First-principles data

Crystal; Symmetry; Functional; Remark; Result
Pr2TmCuS5; Cmc21, #36; DFT-r2SCAN; -; formation energy -2.0 eV per atom
CrMnRhSi; F-43m, #216; DFT-r2SCAN; -; "site moments (Cr) -2.03 μB; site moments (Mn) 3.58 μB; site moments (Rh) 0.41 μB; site moments (Si) 0.07 μB"
Mn5SnCl12; C2/m; r2SCAN+U+rVV10; -; "nearest neighbours (Mn–Cl) 2.54 Å; nearest neighbours (Sn–Cl) 2.81 Å"
Rb3Np3TiS8; R-3m; r2SCAN+rVV10; -; formation energy -1.8 eV per atom
La2YCo; Pnma, #62; DFT-r2SCAN; -; "electrons per atom (filled shells, Co 3d) 7.9; band centre from the Fermi level (filled shells, Co 3d) -1.58 eV"
Mn2NiAuN; P4/mmm; DFT-r2SCAN; metallic, and in good metals electrons carry most of the heat; "bulk over shear modulus 2.13; longitudinal sound speed 5.01 km/s; transverse sound speed 2.69 km/s; mean sound speed 3.01 km/s; Debye temperature 387 K; minimum lattice thermal conductivity 1.1 W/(m K)"
Rb2CoF5; Pmmm, #47; r2SCAN+U; -; electron mass (along a) 29 m_e
FrFe2Cl6; C2, #5; r2SCAN+U+rVV10; -; "electron density of states mass 10 m_e; effective density of conduction states at 300 K 8.2e+20 per cm³; distance to the next conduction band of its spin 0.02 eV; hole mass 20 m_e; hole density of states mass 11 m_e; effective density of valence states at 300 K 9.6e+20 per cm³"
Y3MnB7; Cmcm, #63; DFT-r2SCAN; metallic, and in good metals electrons carry most of the heat; "bulk over shear modulus 1.09; longitudinal sound speed 8.35 km/s; transverse sound speed 5.36 km/s; mean sound speed 5.89 km/s; Debye temperature 777 K; minimum lattice thermal conductivity 2.1 W/(m K)"
NiV2F12; P-1, #2; r2SCAN+U+rVV10; -; formation energy -2.7 eV per atom
PdCm4O7; P-1, #2; DFT-r2SCAN; -; "electrons per atom (filled shells, O 2p) 4.8; band centre from the valence band top (filled shells, O 2p) -3.02 eV"
Ba2Zn3Sn; Fmmm; DFT-r2SCAN; -; "plasma frequency 2.37 eV; rms Fermi velocity 3.80 ×10⁵ m/s; resistivity times mean free path 40.6 ×10⁻¹⁶ Ω m²; lowest plasma frequency 1.68 eV; highest plasma frequency 2.68 eV; resistivity times mean free path along best axis 33.1 ×10⁻¹⁶ Ω m²"
CaPa2Se6; C2/m, #12; r2SCAN+rVV10 shifted to the HSE06 gap; -; "calculated onset above band gap 0.07 eV; onset of direct absorption at 10 per μm 2.55 eV; direct absorption at 589 nm 0.00 per μm; efficiency of an ideal solar cell 0.5 μm thick by direct absorption 14.3 %"
MgHf; P4/nmm, #129; DFT-r2SCAN; -; "interband ε2 (0.5 eV) 22; interband ε2 (0.75 eV) 35; interband ε2 (1 eV) 41; interband ε2 (1.25 eV) 36; interband ε2 (1.5 eV) 36; interband ε2 (2 eV) 31"
YMn2Ga5; I4/mmm, #139; DFT-r2SCAN; -; largest spin moment within a sphere 3.47 μB
KAs4O6Br; P6/mmm, #191; r2SCAN+rVV10; -; "shear modulus 21.3 GPa; Young's modulus 55.6 GPa; Poisson ratio 0.31; density 4.06 g/cm³; hydrostatic bulk modulus 35.2 GPa; universal anisotropy index 11"
Ag15In4Sb; P4/mmm; DFT-r2SCAN; -; resistivity times mean free path along worst axis 14.5 ×10⁻¹⁶ Ω m²
HgNp(PO4)2; C2/m; DFT-r2SCAN; -; net magnetic moment 0.0 μB per atom
BaMgMnF7; P21/c, #14; r2SCAN+U; -; "effective density of valence states at 300 K 7.4e+20 per cm³; distance to the next valence band of its spin 0.00 eV; distance to the valence top of the other spin 1.63 eV"
MoPt12In3; P4/mmm, #123; DFT-r2SCAN; -; formation energy -0.4 eV per atom
LaYAg3; Cmcm, #63; DFT-r2SCAN; -; "plasma frequency 3.51 eV; rms Fermi velocity 3.68 ×10⁵ m/s; resistivity times mean free path 15.7 ×10⁻¹⁶ Ω m²; lowest plasma frequency 3.01 eV; highest plasma frequency 4.12 eV; resistivity times mean free path along best axis 11.7 ×10⁻¹⁶ Ω m²"
AlRhNpO6; P42nm, #102; DFT-HSE06; -; calculated band gap 2.3 eV
Na3La2(BO3)3; Amm2, #38; DFT-r2SCAN; -; "mean Bader basin volume (Na) 9.0 Å³; mean Bader basin volume (La) 17.4 Å³; mean Bader basin volume (B) 1.7 Å³; mean Bader basin volume (O) 16.1 Å³"
AlPSe; C2/m, #12; DFT-HSE06; -; "calculated least direct gap 1.46 eV; calculated band gap with spin-orbit coupling 1.38 eV"
La8Ge5P; I-4, #82; DFT-r2SCAN; -; formation energy -1.1 eV per atom
Ni3Rh2Ir2; C2/m, #12; DFT-r2SCAN; -; "mean Bader basin volume (Ni) 10.1 Å³; mean Bader basin volume (Rh) 13.7 Å³; mean Bader basin volume (Ir) 15.3 Å³"
C19H14FN3O3; P-1; r2SCAN+rVV10; -; "mean Bader basin volume (C) 9.9 Å³; mean Bader basin volume (H) 6.1 Å³; mean Bader basin volume (O) 14.7 Å³; mean Bader basin volume (N) 14.0 Å³; mean Bader basin volume (F) 16.3 Å³"
CaVSbO6; P-31c, #163; DFT-r2SCAN; -; "mean Bader basin volume (Ca) 12.4 Å³; mean Bader basin volume (V) 6.2 Å³; mean Bader basin volume (Sb) 9.0 Å³; mean Bader basin volume (O) 14.3 Å³"
Ag3OsCl8; C222, #21; r2SCAN+rVV10; -; sizes of spin moments (with spin-orbit coupling, Os) 1.15 μB
YPt2Al3; C2/m, #12; DFT-r2SCAN; -; "width of hyperbolic range 0.00 eV; mean interband ε2 from 800 to 2500 nm 45"
Nb2VMn5B2; P4/mbm, #127; DFT-r2SCAN; -; volume 12 Å³ per atom
W2TeS3; P-6m2; r2SCAN+rVV10 shifted to the HSE06 gap; -; "refractive index at long wavelengths 3.66; electronic permittivity 13.4; refractive index at 589 nm 3.86; birefringence at long wavelengths 0.851; birefringence at 589 nm 0.714; onset of direct absorption at 1 per μm 1.10 eV"